Calculated properties

Crystal	Symmetry	System	Functional	Remark	⁶⁹Ga isotropic hyperfine coupling [MHz]	Anisotropic part (A∥ − a_iso)/2 of the ⁶⁹Ga hyperfine interaction [MHz]
wurtzite GaN	P6_3mc, No. 186	N–Mn defect pair (N_i–Mn_Ga), charge -1, spin 2, about Cs symmetry, nucleus: Ga with 4 N at 1.92 to 1.96 Å, 3.07 Å from the atom with the most spin, mean of 2 alike	HSE06 hybrid DFT	the isotropic part lacks core polarization	8.06	0.77